Computed values

formula, space group, method, remark, ΔE_f [eV atom⁻¹]
RbCd4P2As, P4/mmm, PET-OMat-S (machine-learned potential), -, -0.18
LiScIrSb, F-43m, HSE, doubtful: it includes the strain energy of another functional's geometry, -0.99
LiLu2NbO6, R3, BLYP, -, -3.32
LuCo2B2, Fddd, SevenNet-l3i5 (machine-learned potential), -, -0.59
SrGa6, P4/mmm, r2SCAN+SOC, -, -0.30
Li2BaTe2, P-3m1, GGA-PBEsol, -, -1.31
GaBiS2, P2/c, r²SCAN, -, -0.53
KRhO2, P-3m1, HSE, -, -1.14
TiZnB, P-3m1, HSE, doubtful: it includes the strain energy of another functional's geometry, -0.61
LiCuC2, P4/mmm, HSE, -, 0.28
ordered AlP0.75As0.25, Amm2, optPBE-vdW, -, -0.68
Mo2PtNi, Pmm2, optPBE-vdW, -, -0.17
K2GeBr4, C2/m, rev-vdW-DF2, -, -1.56
Fr2AgBiCl6, Fm-3m, optB88-vdW, -, -1.56
BaMgS2O8, P-3m1, HSE, -, -2.28
Cu2InBTe4, I-4, PET-MAD-S 1.6 (machine-learned potential), -, -0.12
ordered GaTe0.5S0.5, R3m, DFT-LDA, doubtful: it includes the strain energy of another functional's geometry, -0.32
HgZn4Se4Te, Imm2, PET-OMAD-S+D3(BJ) (machine-learned potential), -, -0.43
RbZn4P2Bi, R-3m, r²SCAN, -, -0.25
ordered InAs0.25Sb0.75, I-42m, GGA-PBEsol, -, -0.10
CsAlMo2O8, P-3m1, HSE, -, -2.30
YTi2InC, P4/mmm, GGA-PBEsol, -, -0.49
BeCd6SeTe6, R3m, r²SCAN, -, -0.50
ScNbO4, C2/c, r2SCAN+D3(BJ)-ATM, doubtful: it includes the strain energy of another functional's geometry, -3.36
CdIn2SiAs2P2, Fmm2, r2SCAN+rVV10, -, -0.28
MgMnCr4Se8, F-43m, MACE-MPA-0 (machine-learned potential), -, -0.63
Ni2Cu2Ge, P-3m1, GGA-PBEsol, -, -0.01
CsAlTe2, C2, PET-OMAD-S (machine-learned potential), doubtful, -0.78
Ni3Se5O, R3, r2SCAN+rVV10, -, -0.35
In4AlN5, R3m, MACE-MPA-0 (machine-learned potential), -, -0.18
PdCd, Pnma, SG4, -, -0.34
In4AlSb5, I-4, DFT-LDA, doubtful: it includes the strain energy of another functional's geometry, -0.11